Simulation summary

Task: estimate the hybrid DFT (HSE06) result for the W interstitial (W_i) in ordered Ga0.125Al0.875N (Cm, no. 8) (an ordered alloy, with the pure elements as reservoirs) (remark: a lower state may be missing; a hybrid suits this metal reservoir poorly; not checked against measurements).
Answer: formation energy with Fermi level in mid gap 9.97 eV, most stable charge with Fermi level in mid gap 2 e, formation energy with Fermi level at valence band top (charge +4) 1.44 eV, formation energy with Fermi level at valence band top (charge +3) 2.60 eV, formation energy with Fermi level at valence band top (charge +2) 4.74 eV and formation energy with Fermi level at valence band top (charge +1) 7.67 eV

Task: estimate the rev-vdW-DF2 with HSE06 band edges result for substitutional Mo (MoSi) in diamond cubic silicon (Fd-3m, no. 227) (with the pure elements as reservoirs) (remark: not checked against measurements).
Answer: formation energy with Fermi level in mid gap 3.19 eV and most stable charge with Fermi level in mid gap 0.00 e

Task: estimate the r2SCAN+rVV10 with HSE06 band edges result for Ce on Mo's site in 2H-MoS2 (P63/mmc) (with the pure elements as reservoirs) (remark: not checked against measurements).
Answer: formation energy with Fermi level in mid gap 0.54 eV and most stable charge with Fermi level in mid gap -1 e

Task: estimate the r2SCAN+rVV10 with HSE06 band edges result for Nb substituting for W (NbW) in 2H-tungsten disulfide (with the pure elements as reservoirs) (remark: not checked against measurements).
Answer: formation energy with Fermi level in mid gap -1.52 eV and most stable charge with Fermi level in mid gap -1 e

Task: estimate the rev-vdW-DF2 with HSE06 band edges result for Rh substituting for Si (RhSi) in sinoite (disilicon dinitride oxide) (with the pure elements as reservoirs) (remark: not converged with the cell's size; not checked against measurements).
Answer: formation energy with Fermi level in mid gap 7.56 eV and most stable charge with Fermi level in mid gap -1 e

Q: What does r2SCAN+rVV10 with HSE06 band edges give for W substituting for As (WAs) in arsenic selenide (C2/m, no. 12) (on the 4i site with 6 Se neighbours at a mean 2.68 Å, with the pure elements as reservoirs) (remark: not checked against measurements)?
A: The formation energy with Fermi level in mid gap is 0.10 eV and the most stable charge with Fermi level in mid gap is 1 e.

Task: estimate the rev-vdW-DF2 with HSE06 band edges result for Sc on Zr's site in ZrSiO4 (I41/amd) (with the pure elements as reservoirs) (remark: not checked against measurements).
Answer: formation energy with Fermi level in mid gap 0.74 eV and most stable charge with Fermi level in mid gap -1 e

Task: estimate the hybrid DFT (HSE06) result for Ga on Zr's site in ZrO2 (Pca21) (with the pure elements as reservoirs) (remark: a hybrid suits this metal reservoir poorly; not checked against measurements).
Answer: formation energy with Fermi level in mid gap 6.17 eV, most stable charge with Fermi level in mid gap -1 e, formation energy with Fermi level at valence band top (charge +1) 6.40 eV and formation energy with Fermi level at valence band top (charge -1) 8.93 eV

Q: What does rev-vdW-DF2 with HSE06 band edges give for B substituting for Mg (BMg) in periclase (magnesium oxide) (with the pure elements as reservoirs) (remark: not checked against measurements)?
A: The formation energy with Fermi level in mid gap is 3.52 eV and the most stable charge with Fermi level in mid gap is 1 e.

Q: What does rev-vdW-DF2 with HSE06 band edges give for the B interstitial (B_i) in B-tantala (with the pure elements as reservoirs) (remark: a lower state may be missing; not checked against measurements)?
A: The formation energy with Fermi level in mid gap is -3.21 eV and the most stable charge with Fermi level in mid gap is 3 e.

Q: What does rev-vdW-DF2 with HSE06 band edges give for interstitial H in rutile GeO2 (P42/mnm) (with the pure elements as reservoirs) (remark: not checked against measurements)?
A: The formation energy with Fermi level in mid gap is -0.34 eV and the most stable charge with Fermi level in mid gap is 1 e.

Task: estimate the rev-vdW-DF2 with HSE06 band edges result for the Ti interstitial (Ti_i) in m-hafnia (with the pure elements as reservoirs) (remark: a lower state may be missing; an unsure finite-size correction; not checked against measurements).
Answer: formation energy with Fermi level in mid gap 0.60 eV and most stable charge with Fermi level in mid gap 3 e

Q: What does hybrid DFT (HSE06) give for the Ta interstitial (Ta_i) in galena (lead(II) sulfide) (Fm-3m, no. 225) (with the pure elements as reservoirs) (remark: a lower state may be missing; an unsure finite-size correction; a hybrid suits this metal reservoir poorly; not checked against measurements)?
A: The formation energy with Fermi level in mid gap is 0.98 eV, the most stable charge with Fermi level in mid gap is 5 e and the formation energy with Fermi level at valence band top (charge +5) is -1.03 eV.

Q: What does r2SCAN with HSE06 band edges give for Sn on La's site in rhombohedral LaAlO3 (R-3c) (with the pure elements as reservoirs) (remark: not checked against measurements)?
A: The formation energy with Fermi level in mid gap is 7.36 eV and the most stable charge with Fermi level in mid gap is -1 e.

Q: What does hybrid DFT (HSE06) give for Ru substituting for Ti (RuTi) in rutile titanium dioxide (P42/mnm, no. 136) (with the pure elements as reservoirs) (remark: a hybrid suits this metal reservoir poorly; not checked against measurements)?
A: The formation energy with Fermi level in mid gap is 6.56 eV, the most stable charge with Fermi level in mid gap is 0.00 e, the formation energy with Fermi level at valence band top (charge +4) is 3.74 eV, the formation energy with Fermi level at valence band top (charge +3) is 3.90 eV, the formation energy with Fermi level at valence band top (charge +2) is 4.38 eV and the formation energy with Fermi level at valence band top (charge +1) is 4.96 eV.

Task: estimate the rev-vdW-DF2 with HSE06 band edges result for interstitial F in zinc-blende InP (F-43m) (with the pure elements as reservoirs) (remark: a lower state may be missing; not checked against measurements).
Answer: formation energy with Fermi level in mid gap -2.42 eV and most stable charge with Fermi level in mid gap -1 e

Task: estimate the r2SCAN with HSE06 band edges result for Ba on Ce's site in ceria (CeO2) (Fm-3m) (with the pure elements as reservoirs) (remark: not checked against measurements).
Answer: formation energy with Fermi level in mid gap 6.23 eV and most stable charge with Fermi level in mid gap -2 e

Q: What does r2SCAN with HSE06 band edges give for interstitial As in β-MoSi2 (P6222) (with the pure elements as reservoirs) (remark: an unsure finite-size correction; a lower state may be missing; not checked against measurements)?
A: The formation energy with Fermi level in mid gap is 9.38 eV and the most stable charge with Fermi level in mid gap is -1 e.

Q: What does rev-vdW-DF2 with HSE06 band edges give for Cl on Se's site in γ-InSe (R3m) (on the 3a site with 3 In neighbours at a mean 2.65 Å, with the pure elements as reservoirs) (remark: not checked against measurements)?
A: The formation energy with Fermi level in mid gap is -0.21 eV and the most stable charge with Fermi level in mid gap is 1 e.

Q: What does r2SCAN with HSE06 band edges + a polaron self-interaction correction give for Ag substituting for Sc (AgSc) in ordered Sc0.125Al0.875N (Cm, no. 8) (an ordered alloy, with the pure elements as reservoirs) (remark: not checked against measurements)?
A: The formation energy with Fermi level in mid gap is 7.57 eV and the most stable charge with Fermi level in mid gap is -1 e.

Task: estimate the r2SCAN with HSE06 band edges result for the Si interstitial (Si_i) in zinc-blende gallium arsenide (F-43m, no. 216) (with the pure elements as reservoirs) (remark: a lower state may be missing; not checked against measurements).
Answer: formation energy with Fermi level in mid gap 4.15 eV and most stable charge with Fermi level in mid gap 2 e

Q: What does rev-vdW-DF2 with HSE06 band edges give for Mo substituting for Be (MoBe) in wurtzite beryllium oxide (with the pure elements as reservoirs) (remark: not checked against measurements)?
A: The formation energy with Fermi level in mid gap is 9.41 eV and the most stable charge with Fermi level in mid gap is 1 e.

Task: estimate the rev-vdW-DF2 with HSE06 band edges result for C substituting for Sb (CSb) in alpha-antimony(III) telluride (with the pure elements as reservoirs) (remark: an unsure finite-size correction; not checked against measurements).
Answer: formation energy with Fermi level in mid gap 4.09 eV and most stable charge with Fermi level in mid gap -1 e

Q: What does r2SCAN with HSE06 band edges give for In substituting for Mg (InMg) in magnesium aluminate spinel (with the pure elements as reservoirs) (remark: not checked against measurements)?
A: The formation energy with Fermi level in mid gap is 3.47 eV and the most stable charge with Fermi level in mid gap is 1 e.

Task: estimate the rev-vdW-DF2 with HSE06 band edges result for Se substituting for N (SeN) in wurtzite aluminum nitride (P63mc, no. 186) (with the pure elements as reservoirs) (remark: not converged with the cell's size; not checked against measurements).
Answer: formation energy with Fermi level in mid gap 4.11 eV and most stable charge with Fermi level in mid gap 1 e

Q: What does rev-vdW-DF2 with HSE06 band edges give for the Na interstitial (Na_i) in zinc-blende indium arsenide (F-43m, no. 216) (with the pure elements as reservoirs) (remark: a lower state may be missing; not checked against measurements)?
A: The formation energy with Fermi level in mid gap is -0.35 eV and the most stable charge with Fermi level in mid gap is 1 e.

Task: estimate the rev-vdW-DF2 with HSE06 band edges result for Sb substituting for Zn (SbZn) in indium gallium zinc oxide (R3m, no. 160) (with the pure elements as reservoirs) (remark: an unsure finite-size correction; not checked against measurements).
Answer: formation energy with Fermi level in mid gap -0.07 eV and most stable charge with Fermi level in mid gap 3 e

Q: What does rev-vdW-DF2 with HSE06 band edges give for the Li interstitial (Li_i) in zinc-blende Ge0.5Si0.5 (with the pure elements as reservoirs) (remark: a lower state may be missing; not checked against measurements)?
A: The formation energy with Fermi level in mid gap is 0.12 eV and the most stable charge with Fermi level in mid gap is 1 e.

Task: estimate the r2SCAN with HSE06 band edges result for Mo substituting for Al (MoAl) in YAG (YAG) (Ia-3d, no. 230) (on the 16a site with 6 O neighbours at a mean 1.92 Å, with the pure elements as reservoirs) (remark: not checked against measurements).
Answer: formation energy with Fermi level in mid gap 4.07 eV and most stable charge with Fermi level in mid gap 1 e

Q: What does hybrid DFT (HSE06) give for In substituting for Zn (InZn) in zinc orthostannate (P4122, no. 91) (on the 4a site with 6 O neighbours at a mean 2.13 Å, with the pure elements as reservoirs) (remark: not checked against measurements)?
A: The formation energy with Fermi level in mid gap is -0.81 eV, the most stable charge with Fermi level in mid gap is 1 e and the formation energy with Fermi level at valence band top (charge +1) is -2.48 eV.

Q: What does hybrid DFT (HSE06) give for W on Ta's site in ferroelectric LiTaO3 (R3c) (with the pure elements as reservoirs) (remark: a hybrid suits this metal reservoir poorly; not checked against measurements)?
A: The formation energy with Fermi level in mid gap is 2.37 eV, the most stable charge with Fermi level in mid gap is 1 e, the formation energy with Fermi level at valence band top (charge +1) is -0.37 eV, the formation energy with Fermi level at valence band top (charge 0) is 3.85 eV, the formation energy with Fermi level at valence band top (charge -1) is 8.36 eV and the formation energy with Fermi level at valence band top (charge -2) is 13.16 eV.

Q: What does r2SCAN+rVV10 with HSE06 band edges give for the C interstitial (C_i) in wurtzite cadmium selenide (P63mc, no. 186) (in the growth that favours it most, with chemical potentials relative to the elements of 0 eV for C) (remark: a lower state may be missing; not checked against measurements)?
A: The formation energy with Fermi level in mid gap is 5.08 eV.